DFT results

r2SCAN run on InGaZnO4 with an amorphous structure, O atom (bonded to 2 In and 2 Zn; 3.04 Å from the defect) at interstitial H (charge -1; as a hydroxyl; nearest metals Zn at 2.2 Å, Ga at 2.2 Å, Ga at 2.6 Å, Zn at 2.8 Å and In at 3.1 Å) (remark: such values missed their lab check; a learned potential made the glass; metals trap two of the electrons, and in HSE06 such forms are almost never as stable as charge +1; includes a lasting rearrangement of the glass) finished: quadrupole coupling C_Q of ¹⁷O = 1.61 MHz, field-gradient asymmetry η = 0.48
HSE06 ΔSCF on r2SCAN+rVV10 geometries run on (101)-oriented α-cristobalite SiO2 with a single-silanol surface concentration of 4.9 × 10¹⁴ cm⁻², O atom (in Br2HHfO; bonded to H and Hf; donating an H bond to O) of the adsorbed product of the step O-HfBr3* + H2O → O-HfBr2(OH)* + HBr (earlier: HfBr4 binds at O-H and loses Br as HBr), coverage 0.61 per nm² (remark: not checked against measurements; the product may have lower forms) finished: core-level O 1s binding-energy shift (relative to O bonded to 2 H in gaseous H2O) = -2.97 eV
r2SCAN+rVV10 run on Ti(NMe2)4 adsorbed on bare Ru(0001), coverage 0.99 per nm², intact (remark: this method missed its lab check) finished: adsorption energy (negative if bound) = -3.74 eV
RPA@PBEsol//r2SCAN+rVV10 run on SiMe3(NMe2) adsorbed on chlorinated monoclinic HfO2(-111), with 2.3 terminal Cl and 6.9 bridging Cl per nm², coverage 0.76 per nm², intact (remark: not checked against measurements) finished: adsorption energy (negative if bound) = -0.37 eV
r2SCAN on r2SCAN+rVV10 geometries run on H-covered Si(100)-p(2×1) with all dimers doubly occupied (one H per dimer Si), Hf atom (in C13H17HfO; bonded to O and 10 C, and to Si of the surface) of the adsorbed product of the step Si-H* + Hf(MeCp)2Me(OMe) → Si-Hf(MeCp)2(OMe)* + CH4, coverage 0.85 per nm² (remark: the product may have lower forms) finished: Bader charge of Hf (ground state) = 2.08 e, Bader charge of Hf (with the core hole, counting its charge) = 1.87 e, adsorbate's gain of Bader electrons with the core hole (which overstates the charge transfer) = 0.46
transition-state theory on r2SCAN+rVV10 run on clean W(110) surface, reaction AlMe2(OiPr) → AlMe(OiPr)* + Me* (AlMe2(OiPr) = isopropoxodimethylaluminium) at a full inhibitor layer of acetic acid (bound by AcOH → C2H3O2* + ½ H2; 7.4 per nm²), 1.48 nm² cell, gas at 10 Pa (remark: not checked against measurements; from a constrained structure, not a true saddle; the final products' energy is unknown; the inhibitors move aside, over an unknown barrier; with estimated vibrations) finished: log10 of the net rate per site in s⁻¹, ignoring competing reactions (150 °C) = -68.0, log10 of the net rate per site in s⁻¹, ignoring competing reactions (250 °C) = -53.6, log10 of the net rate per site in s⁻¹, ignoring competing reactions (350 °C) = -45.4
RPBE//rev-vdW-DF2 run on CH3N(CH)CH2* dissociation to CH3N(C)CH2* + H* at the (110) surface of molybdenum finished: activation barrier from the adsorbed reactant = 0.53 eV